{"formula": "amorphous InGaZnO4", "case": "O atom (bonded to 2 In and 2 Zn; 3.42 Å from the defect) at interstitial H (charge -1; as a hydroxyl; nearest metals Ga at 2.3 Å, Ga at 2.4 Å, Zn at 2.4 Å, In at 2.6 Å and Zn at 2.7 Å)", "xc": "LAK on r²SCAN geometries", "remark": "such values missed their lab check; a learned potential made the glass; it may ionize in a larger cell; metals trap two of the electrons, and in HSE06 such forms are almost never as stable as charge +1; includes a lasting rearrangement of the glass", "C_Q(¹⁷O) [MHz]": 3.08}